According to GGA-PBE, the BiCuTeSe(0 1 0) surface in No. 26 (13.1 Å film) has a surface energy of 0.13 J/m2.

According to GGA-PBEsol, a neutral Ga-on-Sb antisite (site 3 of 6) in GaAl5Sb6 in Pm (24-atom cell) has a mean outward shift of the defect site's first shell of neighbours of -0.114 Å and a largest shift of a host atom of 0.128 Å.

At the PBE0@PBE level, the (11-20) surface of CuPt-ordered InGaP2 in R3m (8.1 Å film) shows an ionization potential of 6.05 eV.

According to GGA-PBEsol, the intermetallic EuMg₂Bi₂(0001) surface in No. 164 (15.3 Å film) has a surface energy of 0.55 J/m2.

At the r²SCAN level, Ga_Mg in rutile-type magnesium hydride (1 in 16) shows a lattice constant a of 4.472 Å, a lattice constant c of 2.996 Å, a mean distance from the doped site to its 6 nearest neighbours of 1.875 Å and a change in volume per atom of 0.221 %.

When bulk GaSb (zincblende, F-43m) is measured, the band gap is 0.73 eV (300 K). At the DFT-LDA level, the (110) surface of zinc-blende GaSb in F-43m (4.4 Å film) shows a computed band gap of 0.86 eV.

According to rev-vdW-DF2, W3MoSe6Te2 in P-6m2 has a lattice constant a of 3.360 Å and a lattice constant c of 26.65 Å.

At the GGA-PBE level, the manganese ditelluride(0 0 1) surface in No. 227 (8.2 Å film) shows a mean distance to the nearest neighbour of 2.639 Å, a distance between the film's outermost nuclei of 5.492 Å and a shortest distance between two atoms of 2.601 Å.

At the GGA-PBEsol level, barium cadmium fluoride (Ba₃CdF₈) in No. 6 shows a lattice constant a of 6.613 Å, a lattice constant b of 3.978 Å and a lattice constant c of 7.528 Å.

According to GGA-PBE, intermetallic Au₉HgSn₂ in No. 5 has a formation energy of -0.03 eV/atom.

According to PET-OMat-S (machine-learned potential), neutral Inᵢ in scandium indium aluminum arsenide (ScInAlAs₃) in No. 156 (24-atom cell, from the pure elements) has a formation energy of 0.97 eV.

According to GGA-PBEsol, In substituting for Sn (next to 2 S and 4 Se) in a sheet of Sn2GeSSe5 (16.7% In) has a largest spin moment on one atom of 0.128 μB.

According to SCAN, neutral Cᵢ in HfGa2-type Al₂Ti (24-atom cell) has a density of states within about 0.4 eV of the Fermi level of 0.430 states/eV per atom.

At the GGA-PBEsol level, the ordered Sc₀.₅Ga₀.₅N(112̄0) surface in No. 166 (6.2 Å film) shows a surface energy of 2.12 J/m2.

According to GGA-PBEsol, neutral V_O (next to 1 Ta and 2 Y) in yttrium tantalate in No. 119 (30-atom cell) has a computed gap between filled and empty levels of 0.000 eV.

According to r2SCAN+rVV10, As_Sb (next to 6 Cr) in chromium nickel antimonide (Cr₃NiSb₄) in No. 164 (25% As) has a density of states within about 0.4 eV of the Fermi level of 0.475 states/eV per atom, a spin polarisation near the Fermi level of 6.29 %, a net spin moment of the cell of 9.801 μB and a largest spin moment on one atom of 3.330 μB.